Compound; Symmetry; Method; Result
Cr2Si2Th; I4/mmm, No. 139; DFT (r2SCAN); compression modulus 116 GPa
Li4MoO6Ti; C2, No. 5; r2SCAN+U; "E_hull 15 meV/atom; density ρ 4.04 g/cc"